Simulation summary

Crystal & Symmetry & System & Functional & Result \\
\hline
HfZrAu4 & P4/mmm & (100) surface, ending in half a plane of HfAu2 over ZrAu2 & r2SCAN meta-GGA & surface energy 1.71 J/m2 \\
AgCd$_{2}$AlTe$_{4}$ & I-42m & N$_{\mathrm{Te}}$ & r2SCAN+rVV10 with HSE06 band edges & transition level above valence band (0/-1) 0.06 eV; transition level below conduction band (0/-1) 1.77 eV \\